Simulation summary

With LAK + Boltzmann transport with a constant mean free path, we obtain for YZn₁₂ in I4/mmm (crystal structure from r2SCAN) (remark: the same calculation in r2SCAN missed its lab check; the mean Hall coefficient's sign depends on the scattering that is assumed) an ordinary Hall coefficient R_0 at 295 K in a weak field parallel to a (negative for electron-like carriers) of -0.795 ×10⁻¹⁰ m³/C, an ordinary Hall coefficient R_0 in the low-field limit (T = 295 K, H ∥ c, negative for electrons) of 4.32 ×10⁻¹⁰ m³/C and an ordinary ⟨R_H⟩ (295 K, B → 0, orientation average) of 0.910 ×10⁻¹⁰ m³/C.
Calculations on the reaction SiBrI2* → SiI2* + Br* on Si-terminated tetragonal MoSi2(112) with harmonic transition-state theory on optB88-vdW//rev-vdW-DF2 (remark: the same calculation in rev-vdW-DF2 missed its lab check on barriers; a pose with a barely broken bond is lower; the surface itself rearranges) yield a log10 k_b (s⁻¹ per site, unit coverages) at 300 °C of 4.7.
With r²SCAN, we obtain for a Ga atom (bonded to 4 O; 2.78 Å from the defect) at interstitial H (charge -1; as H on metal; nearest metals In at 1.9 Å, In at 1.9 Å, Ga at 2.8 Å, Ga at 2.8 Å and Zn at 3.2 Å) in a-InGaZnO₄ (remark: not checked against measurements; a learned potential made the glass; usually not the lowest form at this charge; includes a lasting rearrangement of the glass; without the cell's charged background, about 0.2 eV higher per unit of positive charge; with the core hole its sign may differ) an initial-state Ga 1s core-level binding energy shift relative to the Ga average in the defect-free film of 0.26 eV and an initial-state contribution to the Ga 1s binding energy shift, referenced to the same atom with no defect present of -0.07 eV.
With ωB97M-V//r2SCAN+rVV10, we obtain for the reaction O-H* + MoO2(acac)2 → O-MoO(OH)(acac)2* (MoO2(acac)2 = bis(acetylacetonato)dioxomolybdenum) on β-phase Si₃N₄(0001) covered by 6.0 OH and 6.0 NH per nm² (1.50 nm² surface unit cell) (remark: r2SCAN+rVV10 missed its lab check on barriers; a higher saddle may lie on the way; an unconfirmed saddle; the slab has a lower form) an E_a from the adsorbed state of 1.50 eV and an energy of the transition state with respect to the separated reactants of 0.12 eV.
With HSE, we obtain for a Ti interstitial in B-niobia in C2/c (remark: a lower state may be missing; less sure for a partly filled d or f shell; the host's gap is unsure; this method missed its lab check) a (+4/+3) thermodynamic transition level above the valence band edge of 3.30 eV, a (+4/+3) thermodynamic transition level below the conduction band edge of 0.87 eV, a (+3/+2) thermodynamic transition level above the valence band edge of 3.78 eV and a (+3/+2) thermodynamic transition level below the conduction band edge of 0.39 eV.
With LAK on r2SCAN geometries, we obtain for an O atom (bonded to 3 In; 3.34 Å from the defect) at an O vacancy (charge +2; the missing O was bonded to 3 In; nearest metals In at 2.1 Å, In at 2.5 Å, In at 3.3 Å, In at 3.4 Å and In at 3.5 Å) in a-In₂O₃ (remark: such values missed their lab check; a learned potential made the glass; includes a lasting rearrangement of the glass) a ¹⁷O quadrupole coupling constant (C_Q) of 3.71 MHz.
Calculations on C on O's site in monoclinic HfO2 in P21/c (on the O site with 4 Hf neighbours at a mean 2.20 Å, net spin 1 μB at charge -1 and 0 μB at charge -2) with HISS (remark: one charge is never the lowest (negative U)) yield a generalised configuration coordinate offset ΔQ between the -1 and -2 charge states of 2.51 amu^½ Å and a largest shift in atomic position between the relaxed -1 and -2 charge states of 0.10 Å.
Calculations on the reaction [C2H5O]* + MoCl5 → Cl* + [C2H5O]MoCl4 at a full inhibitor layer of ethanol (bound by EtOH + OH* → C2H5O* + H2O; 5.4 per nm²), less one molecule per cell, on amorphous Al2O3 with 7.2 OH per nm² (1.11 nm² cell) with r2SCAN+rVV10 (remark: not checked against measurements; in the adsorbed product the ligand only bridges to the surface; one patch of a glass that a learned potential made; the slab has a lower form) yield an energy of the adsorbed products relative to the separated reactants of -0.88 eV.
Calculations on interstitial O in amorphous In-Ga oxide (In:Ga = 2:1) (at a site where it rests at charge 0 as a peroxide ion, with O bonded to In at 2.14 Å, In at 2.15 Å, and O bonded to In at 2.27 Å, In at 2.28 Å, In at 2.63 Å) with r²SCAN (remark: a learned potential made the glass; not checked against measurements, and a related check on crystals missed; a single hole may be bound too weakly; one site in one model; a lower form of another sort isn't counted) yield a (-1/-2) thermodynamic transition level below the conduction band edge of 0.89 eV and a (-1/-2) thermodynamic transition level above the valence band edge of 0.34 eV.
With r2SCAN+rVV10, we obtain for pyridine adsorbed on bare rutile SnO2(110) (adsorbed without dissociation, 0.78/nm²) a shortest N(adsorbate)-Sn(surface) bond length of 2.25 Å and a largest Δr(C–N) upon adsorption of 0.010 Å.
With HISS, we obtain for a S-for-O substitution in monoclinic zirconium oxide (3-fold Zr-coordinated O site, mean distance 2.09 Å, total magnetic moment 0 μB for q = +2 and 1 μB for q = +1) (remark: it has rearranged away from the named sites; one charge is never the lowest (negative U); this method missed its lab check) a (+2/+1) thermodynamic transition level above the valence band edge of 3.33 eV and a (+2/+1) thermodynamic transition level below the conduction band edge of 2.80 eV.
With HSE, we obtain for a F interstitial in hexagonal gallium(III) nitride (minimum-energy configuration at every charge state) (remark: not checked against measurements) a lowest eigenvalue of the elastic dipole tensor in charge state +1, with the Fermi level at the VBM (positive for lattice expansion) of 9.1 eV, a P_2 (principal elastic dipole components ordered P_1 ≤ P_2 ≤ P_3, positive = expansive), q = +1, E_F = E_VBM of 11.1 eV and a highest principal component of the elastic dipole tensor, P_max (charge state +1, Fermi level at the valence band maximum, positive for expansion of the host) of 22.9 eV.
Calculations on the etch step (*O)3Si(SH) + HF(g) + H2O(g) → (*O)2SiF(SH) + *OH + H2O(g) (HF breaking the Si-O back bond, with H2O as the proton's relay) on (101)-oriented α-cristobalite SiO₂ with 4.9 single surface silanol groups per square nanometer (1.63 nm² supercell) with transition-state theory on r2SCAN+rVV10 (remark: this method missed its lab check on barriers; the products lie above the transition state) yield a log₁₀ of the surface reaction rate constant k (s⁻¹) from the adsorbed state at 25 °C of -12.8, a log₁₀ of the surface reaction rate constant k (s⁻¹) from the adsorbed state at 250 °C of -1.7 and a log₁₀ of the surface reaction rate constant k (s⁻¹) from the adsorbed state at 600 °C of 4.2.
With HSE06-D3(BJ)//r2SCAN+rVV10, we obtain for the reaction O-H* + GaMe3 → O-GaMe2* + CH4 (first ligand exchange) on OH/H-terminated Si(100)-(2×1), one of each per dimer, with all OH groups on the same side of the dimer row (surface cell area 1.18 nm²) (remark: r2SCAN+rVV10 missed its lab check on barriers) an activation barrier from the adsorbed state of 0.90 eV, an E_TS − E(separated reactants) of 0.00 eV and a reverse activation energy from the adsorbed products of 1.54 eV.
Calculations on gaseous CHFI2 (name: fluorodiiodomethane) with ωB97M-V without VV10//ωB97X-D3(BJ) (remark: not checked against measurements) yield a mean static electronic polarizability volume α′ of 12.4 Å^3.
With r2SCAN+rVV10, we obtain for RuO4 adsorbed on clean (0001) surface of ruthenium (1.01 nm² surface unit cell) (remark: a lower, reacted state exists) a molecular adsorption energy (negative if bound) of -4.76 eV.
With HSE06-D3(BJ)//r2SCAN+rVV10, we obtain for the reaction Zr* + 4 F* + 3 HBr(g) → Zr vacancy + ZrFBr3(g) + 3 HF(g) at a top Zr atom (originally bonded to already come out onto the surface, 6.4 Å from its site, and has 6 F) on F-covered monoclinic ZrO₂(1̄11), 18.0 F atoms/nm² (reconstructed surface, 1.33 nm² cell) (remark: r2SCAN+rVV10 missed its lab check on which materials etch; the surface has many rebuilt forms, and lower ones may exist; the surface is metastable, as it has a lower form) a ΔE_rxn per atom removed (overall reaction) of 2.79 eV.
Calculations on an isolated Mo adatom on Au(100) with transition-state theory on PBEsol with r2SCAN+rVV10's prefactor (remark: the same calculation in r2SCAN+rVV10 missed its lab check on barriers; the adatom is metastable, as it's lower once it enters or rearranges the surface; functionals disagree on its spin) yield a surface-diffusion hop rate per path, lowest-barrier direction, 25 °C of 1.7e-05 s⁻¹, a surface-diffusion hop rate per path, lowest-barrier direction, 100 °C of 0.050 s⁻¹, a surface-diffusion hop rate per path, lowest-barrier direction, 250 °C of 460 s⁻¹ and a surface-diffusion hop rate per path, lowest-barrier direction, 400 °C of 72000 s⁻¹.
With DD-RSH-CAM, we obtain for a Zr-for-Al substitution in aluminium antimonide in F4̄3m (remark: this method missed its lab check on levels) a ZPL energy for electron capture by the +1 charge state of 0.96 eV, an E_rel (e⁻ capture at q = +1) of 0.08 eV, an emission peak energy for radiative electron capture in charge state +1 of 0.88 eV and a full width at half maximum of the emission band at 300 K for electron capture at charge +1 of 0.15 eV.
With r2SCAN+rVV10, we obtain for a single Ti atom adsorbed on clean TiN(100) (remark: this method missed its lab check on metal adatoms; the program warned about an electronic state) an adatom binding energy relative to the free atom (negative = bound) of -2.718 eV.
With ωB97X-D3(BJ), we obtain for gaseous HfF3(OH) (name: trifluoro(hydroxo)hafnium) a ZPVE of 0.495 eV, a lowest harmonic frequency of 161 cm-1 and a maximum harmonic vibrational wavenumber of 4028 cm-1.
With r2SCAN+rVV10, we obtain for a Ga DB (As_2O back-bonded) near Al₂O₃/In₀.₅Ga₀.₅As(001) with cation termination (0.5 Å into the In0.5Ga0.5As from interface 2, the lower cation-terminated (001) face of In0.5Ga0.5As against Al2O3, total charge 0, reaction: Ga-H + H′2 → Ga-H′ + HH′) (remark: one path at one site in one model; the reactants have a lower arrangement; not checked against measurements) a forward activation energy of 0.24 eV and a ΔE_rxn of -0.48 eV.
Calculations on 1/3[1̄21̄0](101̄0) slip in gallium(III) arsenide in P6₃mc (narrowly spaced planes, interplanar spacing 1.15 Å) with LDA on r2SCAN geometries (remark: not checked against measurements) yield an unstable stacking-fault energy, also relaxed sideways of 1683 mJ/m².
Calculations on an O atom (bonded to 4 Zn at 1.97 to 2.03 Å) in amorphous 1:1:4 indium-gallium-zinc oxide (undefected host, quenched structure no. 3) with HSE06 on r2SCAN geometries (remark: such values missed their lab check; a learned potential made the glass) yield a ¹⁷O quadrupole coupling constant (C_Q) of -2.91 MHz.
With HSE06 (partly with r2SCAN force constants) + T-matrix and Boltzmann transport, we obtain for an O-for-P substitution in zinc-blende aluminium phosphide (off-centre O configuration, q = -1, n_def = 1 × 10^20 cm^-3, phonon–electron scattering omitted) (remark: the same calculation in r2SCAN missed its lab check on dopants that give free carriers; the defect's scattering is probably a little low) a phononic thermal conductivity k_ph at 200 K of 68.2 W/m·K, a phononic thermal conductivity k_ph at 400 K of 38.6 W/m·K and a phononic thermal conductivity k_ph at 600 K of 28.0 W/m·K.
With r2SCAN on HSE06 geometries, we obtain for B on C's site next to B on Si's site in 4H-SiC in P63mc (4H polytype, charge -1, spin 1/2, on the hexagonal site of Si and the quasi-cubic site of C, about Cs symmetry, nucleus: C with 1 B at 1.70 Å and 3 Si at 1.90 to 1.91 Å, 2.92 Å from the atom with the most spin, mean of 2 alike) (remark: in a test radical the isotropic part was over 25% off the all-electron value) a carbon-13 contact hyperfine coupling of 19.9 MHz and a b(¹³C) (where A∥ = a + 2b) of 5.64 MHz.
Calculations on the reaction RuO4 → RuO3* + O* at a full inhibitor layer of 2,2,6,6-tetramethyl-3,5-heptanedione (enol) (bound by Hthd → C11H19O2* + ½ H2; 1.3 per nm²) on clean (111) surface of copper (1.48 nm² surface unit cell) with optB88-vdW//r2SCAN+rVV10 (remark: not checked against measurements; the inhibitors move aside, over an unknown barrier) yield an energy of the adsorbed products relative to the separated reactants of -2.62 eV.
Calculations on a Zn atom (neighbours O at 1.90, 1.95, 2.03 and 2.14 Å; H at 2.02 Å; nearest metal Zn at 2.83 Å; 2.02 Å from the defect) at interstitial H (charge 0; as H on metal; nearest metals Zn at 1.7 Å, Zn at 2.0 Å, Zn at 2.0 Å, Zn at 2.7 Å and Zn at 3.1 Å) in amorphous ternary oxide containing indium and zinc in a mole ratio of 1 to 3 with LAK on r2SCAN geometries (remark: a learned potential made the glass; the structure isn't a minimum in HSE06; this form is never the stable one in HSE06) yield a s contribution to the local spin moment in the PAW sphere of -0.005 electrons, a l = 1 projected spin population in the atom's PAW augmentation sphere of -0.006 electrons and a d contribution to the atomic spin moment inside the PAW sphere of 0.019 electrons.
With r2SCAN+rVV10, we obtain for the reaction Si-N + HF → Si-F + H-N of one molecule with one Si-N bond in silicon-rich amorphous SiN:H network in which H makes up 13% of the atoms (Si₅₂N₅₆H₁₆ cell) (one representative bond, d(Si–N) = 1.75 Å, forming ∠Si–N–Si = 118° and 127°, attacked Si bound to 4 N, leaving N to 3 Si) (remark: barely checked against measurements; the glass is a bond-switching model; probably about 0.2 eV too low, to judge by coupled cluster on molecules; the attacked bond doesn't fully break; a higher saddle may lie on the way) a transition state energy E_TS (referenced to the free gas and pristine glass) of 1.01 eV and a transition-state energy above the molecule's lowest state beside the bond of 1.63 eV.
With HSE06 ΔSCF, we obtain for an O atom (bonded to 2 Al at 1.70 Å with an angle of 136°; 3.6 Å into the amorphous Al2O3 from the interface) in a stack of Al₂O₃-on-silicon system with (001) substrate orientation (remark: atoms' shifts narrowly missed their lab check; one small model of the interface) an oxygen 1s binding energy minus its average over the interior of the amorphous Al₂O₃ layer of -1.60 eV.
With ωB97M-V//PBE0-D3(BJ), we obtain for the gas-phase reaction CrO3 → CrO2 + O (remark: not checked against measurements; unsure, as CCSD(T) disagrees) a bond dissociation enthalpy at 298 K of 378.6 kJ mol⁻¹, a ΔG_r at 298 K and 1 bar of 333 kJ mol⁻¹, a ΔG_r at 500 K and 1 bar of 301 kJ mol⁻¹ and a ΔG_r at 700 K and 1 bar of 270 kJ mol⁻¹.
Calculations on a freestanding 1.11 nm thick membrane with (001) surface orientation, made of nickel monosilicide in Pnma (16 atomic layers, Si termination top and bottom, bulk-truncated d_12(Si–Ni) = 0.59 Å) with RPBE on rescaled r2SCAN geometries (remark: not checked against measurements) yield a formation energy per atom relative to the parent bulk crystal at 0 K of 0.229 eV atom⁻¹ and an effective surface energy γ_eff at 0 K (excess energy per nominal area) of 1.66 J m-2.